[G0W0@r2SCAN, with spin-orbit coupling where it matters, at 300 K] Cd5SeS4 (space group P21, monoclinic), start: r²SCAN, carriers: electrons: electron DOS effective mass (G0W0) = 0.15 m₀